r²SCAN predicts that Fe₁₃Ge₂ in P1̄ has a field gradient Vzz (Ge) of 1.83 ×10²¹ V/m², a field gradient's asymmetry (Ge) of 0.19, a quadrupole coupling size (Ge) of 8.69 MHz and a highest NQR line (Ge) of 1.44 MHz.
r2SCAN+rVV10 gives Mg₂CdBr₆·12H₂O in R3̄ a hole mass (in the ab plane) of 23 m_e and a hole mass (along c) of 19 m_e.